First-principles data

ordered Sr0.5Ca0.5TiO3 [I-42m, No. 121], uniaxially strained by -1% along [110] / PBE / computed band gap E_g: 2.18 eV